DFT results

Compound	Symmetry	Functional	Remark	ΔE_mix vs. Cmmm MgPb₂SnSe₄ and Cmmm MgGe₂SnSe₄ [meV atom⁻¹]
MgPbGeSnSe₄	Imma	HSE06	doubtful: it includes the strain energy of another functional's geometry	22.68